According to r2SCAN + dilute-defect thermodynamics, PdSi (palladium monosilicide) (space group Pnma, No. 62) (0.2 at.% Pd-rich) (remark: this method missed its lab check on diffusion in compounds) has an effective activation energy for diffusion via Pd vacancies along the b axis at 300 °C (formation + migration) of 3.19 eV, an effective activation energy for diffusion via Si vacancies along the b axis at 300 °C (formation + migration) of 0.92 eV, a Q_eff ∥ b (300 °C, Pd antisite-vacancy pair, formation + migration) of 0.88 eV, an E_a^eff (Pd_i, b axis, 300 °C), formation + migration of 2.64 eV and an E_a^eff (Si_i, b axis, 300 °C), formation + migration of 4.12 eV.